Task: estimate the r²SCAN result for Li2CrTiO4 in Imma.
Answer: largest local moment 2.28 μ_B, μ0M 0.33 T, Fermi-level spin polarization magnitude 100 % and energy of the lowest non-ferromagnetic order relative to the ferromagnetic state 25.4 meV per magnetic atom

Q: What does r²SCAN+U give for maricite NaMnPO4 in Pnma?
A: The enthalpy of formation is -2.48 eV per atom.